α-Al2O3 (space group R-3c), Ag interstitial defect, charge +2, spin 1/2, about Ci symmetry, nucleus: Al with 6 O at 1.80 to 2.10 Å, 2.87 Å from the atom with the most spin, mean of 2 alike
functional: HSE
remark: the isotropic part lacks core polarization
a_iso(²⁷Al): -3.92 MHz
²⁷Al anisotropic hyperfine constant b (A∥ = a + 2b): 0.45 MHz

ordered Hf0.5Zr0.5O2 (space group Pc), defect pair of La incorporated on the Zr sublattice and a H interstitial defect, ferroelectric orthorhombic phase with alternating (001) planes of Hf and Zr, q = -1, S = 1/2, near-C1 symmetry
functional: HSE
remark: this charge is never the stable one
net spin magnetization summed over all H sites: 0.01 electrons
net spin magnetization summed over all Hf sites: 0.10 electrons
net spin magnetization summed over all La sites: 0.00 electrons
net spin magnetization summed over all O sites: 0.30 electrons
net spin magnetization summed over all Zr sites: 0.59 electrons

amorphous InGaZnO4 (cooled at 270 K/ps), nearest metal to an H on metal at an O vacancy holding one H (charge -1; with two electrons trapped on metals)
functional: LAK ΔSCF on r2SCAN geometries
remark: not checked against measurements; a learned potential made the glass; without the cell's charged background, about 0.2 eV higher per unit of positive charge; most sites may ionize in a larger cell; some sites aren't minima in HSE06; some sites include a lasting rearrangement of the glass; most sites are probably less stable than at charge +1
mean Ga 2p core-level binding-energy shift over 14 Ga sites (relative to the Ga mean in the defect-free film): -0.17 eV
Ga 2p binding energy minus its mean value in the defect-free film (minimum over 14 Ga sites): -0.83 eV
ΔBE(Ga 2p) relative to the Ga mean in the defect-free film (max of 14 Ga sites): 0.09 eV
Ga 2p core-level binding energy shift relative to the Ga average in the defect-free film, averaged over the 4 sites bonded to 4 O and 1 H: -0.13 eV

SiO2(101) surface (α-cristobalite) bearing 4.9 OH/nm² as single silanols, reaction O-Fe(C5H5)* + H2O + H2O → O-Fe(OH)* + CpH + H2O (co-reactant's ligand exchange; following O-H* + FeCp2 → O-Fe(C5H5)* + CpH; the grafted Fe is bonded to one O and one OH of the surface), A = 1.63 nm² per surface cell
functional: r2SCAN+rVV10
remark: this method missed its lab check on barriers
energy barrier measured from the adsorbed state: 1.20 eV
ΔE_TS with reactants at infinite separation as reference: -0.36 eV
energy barrier of the reverse surface reaction, from adsorbed products: 1.37 eV
overall activation energy, largest rise from any state to a later one, with desorption included: 2.01 eV